DFT results

| compound | space group | system | method | remark | result |
|---|---|---|---|---|---|
| dissociative electron capture by gaseous NbOF3 to give NbOF2⁻ and atomic fluorine | - | - | ωB97M-V//ωB97X-D3(BJ) | not checked against measurements | thermodynamic threshold energy at 0 K 4.58 eV |
| the reaction MoO2I2* + Al* → MoO2I* + AlI* on Mo(321) precovered with 5.4 Al per nm² | - | 1.11 nm² cell | optB88-vdW//rev-vdW-DF2 | the same calculation in rev-vdW-DF2 missed its lab check on clean surfaces' barriers; it may split as it lands | activation barrier with respect to the separately adsorbed reactants 0.23 eV |
| HCHO(a) → HCO(a) + H(a) on CoSi(100)-Co/Si | - | - | optB88-vdW//rev-vdW-DF2 | not checked against measurements | reaction energy for separately adsorbed reactants and products 0.15 eV |
| pristine Si(001)(2×1) | - | reaction SbH3(g) → SbH2* + H* (dissociative adsorption) at facing atoms of two dimer rows (bare Si and bare Si), cell area 2.36 nm² | HSE06-D3(BJ)//r2SCAN+rVV10 | a state with two lone dangling bonds may have a lower, spin-polarized form; its k-points omit Γ, so the gap may be too wide | calculated E_gap (thin slab, incl. surface states, products adsorbed) 0.93 eV |
| beryllium- and tin-codoped wurtzite GaN, with 4.17% and 4.17% of cation sites occupied, respectively | - | zero pressure, one Ga44Be2Sn2N48 SQS, single-domain state | r2SCAN+rVV10 | not checked against measurements | piezoelectric coefficient e33 0.80 C m⁻²; piezoelectric coefficient e31 -0.44 C m⁻²; piezoelectric coefficient e15 -0.30 C m⁻²; clamped-film piezoelectric coefficient e31,f -0.63 C m⁻² |
| an isolated pair of neutral Cd and Ba atoms | - | lowest electronic state found, spin-unrestricted | scalar-relativistic ωB97M-V | unlike r2SCAN's | net number of unpaired electrons at 0.6 Å 2; net number of unpaired electrons at 3 Å 0.00; net number of unpaired electrons at 3.25 Å 0.00 |
| 4H-SiC | P6_3mc | Sr dopant on a Si site, 4H structure, k site of the Si sublattice, defect charge -2, phonon-carrier scattering excluded, isotropic average | HSE06 (partly with r2SCAN force constants) + T-matrix and Boltzmann transport | the same calculation in r2SCAN missed its lab check on dopants that give free carriers; the defect's scattering is probably a little low; may not be converged in the phonon mesh; rough, as it's largely extrapolated to long waves; from a small supercell, whose images affect the defect strongly | phononic thermal conductivity at 300 K with 1 × 10²¹ defects per cubic centimetre 45.8 W/m·K |
| substitutional Mg on an Ga site near the amorphous Al2O3/amorphous InGaZnO4 interface | - | 2.3 Å deep in a-InGaZnO4, measured from interface 1 | TASK | one site in one model; one charge is only metastable; the glass itself may hold the carrier; the same calculation in HSE06 missed its lab check | E(0/-1) − E_V, with E_V of amorphous InGaZnO4 -0.04 eV |
| the gas-phase reaction PCl2(SH) → PCl2 + SH | - | - | a collision-limit estimate on ωB97M(2)//PBE0-D3(BJ) | not checked against measurements | upper-bound log10 k(p→∞) at 200 °C, with k in s⁻¹ -11.4; upper-bound log10 k(p→∞) at 300 °C, with k in s⁻¹ -6.4; upper-bound log10 k(p→∞) at 400 °C, with k in s⁻¹ -2.9 |
| vacuum-separated Hf0.5Zr0.5O2 (-111) slab containing 6 cation layers and constructed from the monoclinic structure (space group P21/c) | - | Hf and Zr in alternate planes, bare, doped with 2 La for Hf and 1 O vacancy per 44 Å² cell, dopants in the second cation layer | one-shot HSE06 on r2SCAN+rVV10 orbitals and geometries | not checked against measurements; includes a move of the O vacancy to the surface | La solution energy with hexagonal La2O3 as reactant and monoclinic HfO2 as product 0.623 eV per La |
| pristine α-Al2O3(0001) | - | Cl atom (bonded to B, and to Al of the surface; one of 2 alike) of intact adsorbed BCl3, coverage = 0.73/nm2 | PBEsol ΔSCF on r2SCAN+rVV10 geometries | not checked against measurements; at best metastable, as a reacted form is lower; a bond of the surface opens | ΔE_B(Cl 2p3/2) relative to B-bonded Cl in BCl3 gas -1.29 eV |
| atomic S adsorbed on Ru(0001), with a quarter layer of O in hcp hollows (2×2) | - | adsorbate loading of 0.99 per nm² | r2SCAN+rVV10 | - | energy cost of deforming the surface to its adsorbed geometry 0.14 eV; interaction energy between the distorted adsorbate and distorted surface -5.57 eV; change in nonlocal dispersion energy on adsorption -0.22 eV; ΔZPE_ads 0.05 eV; highest harmonic wavenumber of the adsorbate 403 cm⁻¹ |
| V adatom on free-standing graphene with a H-passivated six-atom pore (one ring missing), one H on each of the 6 rim atoms | - | - | HSE06+rVV10 on r2SCAN+rVV10 geometries | not checked against measurements | permeation barrier across the sheet, referenced to the landing site 1.48 eV |
| dissociative electron ionisation of an isolated ReOCl2 molecule into ReCl2⁺, atomic oxygen and 2 outgoing electrons | - | - | r2SCAN-D4//ωB97X-D3(BJ) | not checked against measurements | thermodynamic threshold energy at 0 K 15.45 eV |
| O1 Zn1 | - | complex of a Cu dopant on a Zn site and a Zn-site vacancy, charge -2, spin 1/2, about Cs symmetry, nucleus: O with 4 Zn at 1.96 to 1.99 Å, 4.87 Å from the atom with the most spin, mean of 2 alike | HSE | - | oxygen-17 hyperfine interaction tensor eigenvalue closest to zero -0.77 MHz; intermediate-magnitude principal value of the ¹⁷O hyperfine tensor -0.79 MHz; ¹⁷O A-tensor eigenvalue of largest magnitude -1.91 MHz; core-polarization contribution to the ¹⁷O isotropic hyperfine coupling constant 0.20 MHz |
| gas-phase reaction WOI3 → WOI2 + I | - | - | ωB97M-V//PBE0-D3(BJ) in PySCF | not checked against measurements | Δ_rH(298 K) 212.1 kJ mol⁻¹ |